Calculated properties

At the GGA-PBEsol level, Ba1 Hg2 Se7 Si2 in #7 ((001)-plane biaxial strain: +1%) shows a me* of 0.28 m₀.

At the GGA-PBEsol level, a nanosheet of ordered W0.5Mo0.5O3 (strained -1% along both in-plane axes) shows a me* of 0.41 m₀.

According to PBE+D3(BJ), Cd1 Mg1 O3 Sn1 in #99 has a me* of 0.39 m₀.

At the r²SCAN level, Sn3Si5 in Pm (remark: doubtful: the gap is so narrow that the bands may be inverted) shows a me* of 0.15 m₀.

According to GGA-PBEsol, Cu2 Hf1 Se4 Zn1 in #82 (under uniaxial strain of -1% in the [001] direction) has a me* of 0.53 m₀.

According to GGA-PBE, O2 Zr1 in #137 (+1% [001] uniaxial strain, lateral dimensions fixed) has a me* of 0.82 m₀.

At the GGA-PBEsol level, GeSi3O8 in C2/m (+0.5% biaxial strain in the (100) plane) shows a me* of 0.43 m₀.

According to revPBE, a nanosheet of Se1 Sn1 (strained -2% along both in-plane axes) (remark: doubtful: the cell's symmetry or starting geometry may have kept it from a lower structure) has a me* of 0.12 m₀.